Calculated properties

antifluorite Li2O, P = 3 GPa by PET-MAD-S 1.6 (machine-learned potential) -> lattice thermal conductivity at 300 K, averaged over x, y and z 34.16 W/(m K), mean κ_lat of the monoisotopic crystal at T = 300 K 36.34 W/(m K)